* bare (111) face of copper, reaction [C6H6N]* + RuCpEt(CO)2 → Et* + [C6H6N]Ru(C5H5)(CO)2 (RuCpEt(CO)2 = dicarbonyl(cyclopentadienyl)(ethyl)ruthenium) at a full inhibitor layer of aniline (bound by aniline → C6H6N* + ½ H2; 5.4 per nm²), less one molecule per cell,, 1.48 nm² cell: r2SCAN+rVV10 (remark: not checked against measurements; a lower path may exist; a surface atom is drawn up, over an unknown barrier; from a constrained structure, not a true saddle) transition-state energy (relative to the separated reactants) 3.91 eV, activation barrier (from the adsorbed state) 4.48 eV
* TiN(100) (clean surface), reaction [C8H17S]* + MoO2Cl2 → Cl* + [C8H17S]MoO2Cl* at a full inhibitor layer of 1-octanethiol (bound by OctSH → C8H17S* + ½ H2; 5.6 per nm²), less one molecule per cell,, 1.78 nm² cell: r2SCAN+rVV10 (remark: not checked against measurements; the reference layer relaxed to a lower form; the top may be a constrained point on the way into the layer; the top of the way in, as none of the reaction's own was located) transition-state energy (relative to the separated reactants) -0.06 eV
* bare Ru(0001), reaction Hf(MeCp)2Me2 → C14H19Hf* + H* (by C-H scission; Hf(MeCp)2Me2 = dimethylbis(methylcyclopentadienyl)hafnium), 1.57 nm² cell: RPBE//r2SCAN+rVV10 (remark: r2SCAN+rVV10 missed its lab check on barriers; a higher saddle may lie on the way; a lower path may exist) transition-state energy (relative to the separated reactants) 1.54 eV
* bare (110) face of tungsten, reaction SiH3(NSi2H6) → SiH3* + NSi2H6* at a full inhibitor layer of butanethiol (bound by BuSH → C4H9S* + ½ H2; 6.1 per nm²), less one molecule per cell,, 1.48 nm² cell: rev-vdW-DF2//r2SCAN+rVV10 (remark: not checked against measurements; other bonds change too; the inhibitors move aside, over an unknown barrier; the reference layer relaxed to a lower form; the top may be a constrained point on the way into the layer) transition-state energy (relative to the separated reactants) 0.50 eV, shift of the transition-state energy by the inhibitor (inhibited less uninhibited surface, each at its best site) 5.94 eV
* amorphous Ta2O5 film surface with an areal OH density of 4.7/nm², reaction [C4H9S]* + MoCl5 → Cl* + [C4H9S]MoCl4 at a full inhibitor layer of butanethiol (bound by BuSH + OH* → C4H9S* + H2O; 3.1 per nm²), less one molecule per cell,, 1.27 nm² cell: optB88-vdW//r2SCAN+rVV10 (remark: not checked against measurements; one patch of a glass that a learned potential made; the slab has a lower form) transition-state energy (relative to the separated reactants) -1.60 eV, activation barrier (from the adsorbed state) 0.01 eV, reaction energy (from the separated reactants to the adsorbed products) -1.67 eV, reaction energy (from the separated reactants to the separated products) -0.50 eV
* amorphous SiO2 dried to 1.4 free OH per nm², with strained Si atoms exposed, reaction Ru(EtCp)2 → RuC14H17* + H* (Ru(EtCp)2 = bis(ethylcyclopentadienyl)ruthenium) at a full inhibitor layer of aniline (bound by aniline → C6H6N* + H*; 1.4 per nm²), 1.45 nm² cell: rev-vdW-DF2//r2SCAN+rVV10 (remark: not checked against measurements; one patch of a glass that a learned potential made; the slab has a lower form) transition-state energy (relative to the separated reactants) 1.37 eV, activation barrier (from the adsorbed state) 2.22 eV, reaction energy (from the separated reactants to the adsorbed products) 0.43 eV
* amorphous InGaZnO4 film surface with an areal OH density of 6.9/nm², reaction Ru(tmm)(CO)3 → Ru(tmm)(CO)2* + CO (Ru(tmm)(CO)3 = tricarbonyl(trimethylenemethane)ruthenium) at a full inhibitor layer of aniline (bound by aniline + OH* → C6H6N* + H2O; 4.3 per nm²), less one molecule per cell,, 1.16 nm² cell: rev-vdW-DF2//r2SCAN+rVV10 (remark: not checked against measurements; a higher saddle may lie on the way; one patch of a glass that a learned potential made; the slab has a lower form) transition-state energy (relative to the separated reactants) 2.49 eV, activation barrier (from the adsorbed state) 3.06 eV, shift of the transition-state energy by the inhibitor (inhibited less uninhibited surface, each at its best site) 1.57 eV
* bare (110) face of molybdenum, reaction Mo(CO)6 → Mo(CO)5* + CO* at a full inhibitor layer of 3-hexyne (bound by hexyne → C6H9* + ½ H2; 3.3 per nm²), 1.54 nm² cell: optB88-vdW//r2SCAN+rVV10 (remark: not checked against measurements; an unconfirmed saddle) transition-state energy (relative to the separated reactants) 1.47 eV, activation barrier (from the adsorbed state) 2.06 eV, shift of the transition-state energy by the inhibitor (inhibited less uninhibited surface, each at its best site) 5.79 eV
* clean, unfunctionalized surface of amorphous HfO2, reaction Ru(tmm)(CO)3 → RuC7H6O3* (in which its C bonds to the surface's O; Ru(tmm)(CO)3 = tricarbonyl(trimethylenemethane)ruthenium), 1.19 nm² cell: ωB97M-V//r2SCAN+rVV10 (remark: r2SCAN+rVV10 missed its lab check on barriers; one patch of a glass that a learned potential made) transition-state energy (relative to the separated reactants) -0.78 eV
* amorphous Si3N4, surface groups: 4.3 NH2/nm² + 4.3 NH/nm², reaction [C8H17O3P]H* + Hf(NMe2)4 → [C8H17O3P]Hf(NMe2)3* + HNMe2 (Hf(NMe2)4 = tetrakis(dimethylamido)hafnium) at a full inhibitor layer of octylphosphonic acid (bound by OctPO3H2 + NH2* → PC8H18O3* + NH3; 4.3 per nm²), 1.16 nm² cell: HSE06-D3(BJ)//r2SCAN+rVV10 (remark: not checked against measurements; from a constrained structure, not a true saddle; its edge-sharing tetrahedra may be unusually reactive; one patch of a glass that a learned potential made; the slab has a lower form) transition-state energy (relative to the separated reactants) 3.90 eV, activation barrier (from the adsorbed state) 4.49 eV
* Si0.5Ge0.5(100), with OH on each dimer's Si and H on its Ge, on alternate sides of the row, reaction Ge-H* + MoOCl4 → Ge-(MoOCl4·H)*, 1.22 nm² cell: rev-vdW-DF2//r2SCAN+rVV10 (remark: r2SCAN+rVV10 missed its lab check on barriers; one random arrangement of the alloy) transition-state energy (relative to the separated reactants) -0.43 eV
* amorphous MoO3 with 4.1 × 10¹⁴ OH/cm² (model of Mo native oxide), reaction O-H* + MoO2Cl2 → O-MoO2Cl* + HCl at a full inhibitor layer of ethanol (bound by EtOH + OH* → C2H5O* + H2O; 3.4 per nm²), 1.46 nm² cell: ωB97M-V//r2SCAN+rVV10 (remark: not checked against measurements; from a constrained structure, not a true saddle; one patch of a glass that a learned potential made) transition-state energy (relative to the separated reactants) 0.37 eV, activation barrier (from the adsorbed state) 1.11 eV, shift of the transition-state energy by the inhibitor (inhibited less uninhibited surface, each at its best site) 0.05 eV